r²SCAN run on Mg [I4/mmm] finished: calculated energy band gap = 0.0 eV [experimental value: Mg (phase not stated): band gap = 0 eV (a metal, no gap)]
PBEsol run on Ge2Sb2SeTe4 [Cm], +0.8% biaxial strain in the (001) plane finished: V/N = 29 Å³/atom
PBEsol run on HfNbRu2Mo4 [P4/mmm] finished: V/N = 16 Å³/atom
PBE+U run on Al₇Eu₂Rh₃Zn₂ [Cmcm] finished: V/N = 18 Å³/atom
PBE run on O₃W [P4/nmm] finished: relative energy vs. the Pbcm polymorph = 5.20 meV atom⁻¹
PET-OMat-S (machine-learned potential) run on MoNiGe4 [R-3m] finished: elastic constant C44 = 56.03 GPa, ν (Hill average) = 0.373, longitudinal sound speed in the polycrystalline material = 4.617 km s⁻¹, vt (polycrystal) = 2.075 km s⁻¹, elastic Debye temperature θD = 272.1 K
r²SCAN run on CuMgO₂ [Cmme] finished: average DOS within approximately ±0.2 eV of the Fermi level = 0.259 states/eV per atom, relative energy vs. the P21/m polymorph = -58.53 meV atom⁻¹
PBEsol run on ordered W₀.₅Mo₀.₅S₁.₂₅Se₀.₇₅, atomically thin sheet, +1.2% uniaxial strain in its plane, at right angles to a shortest lattice vector (remark: doubtful) finished: conduction band minimum below the vacuum level = 3.7 eV